Formula	Space group	Case	Theory	Remark	Result
orthorhombic La2ScZn3Ga4	C222, #21	Ag replacing Zn (Ag_Zn) (4-fold site), 1-in-9 replacement	HSE06	-	electronic DOS in a window of about ±0.4 eV centered on the Fermi energy 0.334 states/eV per atom
monoclinic MnRuIr4	P2/m, #10	-	PET-OMat-S (machine-learned potential)	-	formation enthalpy -0.07 eV atom⁻¹
tetragonal CaMgIn	I4/mmm, #139	neutral interstitial O (O_i), 30 atoms/cell	mTASK	-	electronic DOS in a window of about ±0.4 eV centered on the Fermi energy 0.515 states/eV per atom
(001) orthorhombic La3PSe2 surface	Immm, #71	film 19.2 angstroms in thickness	r²SCAN+SOC	-	vacuum work function 2.38 eV
tetragonal Mn5NiS8	I-4m2, #119	Zn replacing Mn (Zn_Mn) (4-fold site), 1-in-10 replacement	PBEsol	-	electronic DOS in a window of about ±0.4 eV centered on the Fermi energy 0.518 states/eV per atom; total spin magnetic moment of the cell 15 μ_B; largest local magnetic moment (spin contribution) 3.166 μ_B
monoclinic NbCl3Br	C2/m, #12	neutral interstitial Cu (Cu_i), 30 atoms/cell	HSE06+D3(BJ)	-	computed largest energy gap near the Fermi level 1.176 eV; computed occupied-unoccupied gap 1.176 eV; total spin magnetic moment of the cell 1 μ_B; largest local magnetic moment (spin contribution) 0.325 μ_B
tetragonal Sr2PtZn3Ge4	P-4m2, #115	neutral Pt-on-Ge antisite defect (Pt_Ge) (site 1 of 3), 30-atom supercell, referenced to the pure elements	r2SCAN	-	formation energy E_f -0.87 eV
tetragonal Sr2Pt3AgSn4	P-4m2, #115	neutral Sn vacancy (V_Sn) (site 3 of 3), 30-atom supercell, referenced to the pure elements	PBEsol	-	formation energy E_f 1.78 eV
orthorhombic BeSiN2	Pna21, #33	Se replacing Be (Se_Be), 1-in-8 replacement	LDA	-	computed largest energy gap near the Fermi level 1.623 eV; computed occupied-unoccupied gap 1.623 eV
Y3RhAlIn2Ge2	Ama2	-	r2SCAN	-	atomic volume 21.1 Å^3/atom
trigonal In6P2As3Sb	P3m1, #156	neutral Sb-on-In antisite defect (Sb_In) (site 3 of 6), 36 atoms/cell	PBEsol	-	electronic DOS in a window of about ±0.4 eV centered on the Fermi energy 0.465 states/eV per atom
trigonal Nb2W3Mo4	P-3m1, #164	-	rev-vdW-DF2	-	electronic DOS in a window of about ±0.2 eV centered on the Fermi energy 0.500 states/eV per atom
monoclinic LaPdBi2	C2/m, #12	Mg replacing Bi (Mg_Bi) (4-fold site), 1-in-16 replacement	BEEF-vdW	doubtful: it includes the strain energy of another functional's geometry	ΔE_sub 0.04 eV
monoclinic CaZnAl	C2/m, #12	neutral Zn-on-Al antisite defect (Zn_Al), 36 atoms/cell	PBEsol	-	electronic DOS in a window of about ±0.4 eV centered on the Fermi energy 0.477 states/eV per atom
(110) cubic TbHg surface	Pm-3m, #221	film 5.2 angstroms in thickness	r2SCAN	-	electronic DOS in a window of about ±0.2 eV centered on the Fermi energy 1.902 states/eV per atom; spin polarisation of the electronic states near the Fermi level -42.93 %; largest local magnetic moment (spin contribution) 5.879 μ_B
rhombohedral CeLuGa2O6	R32, #155	-	r2SCAN	-	magnetization M 0.10 μ_B/atom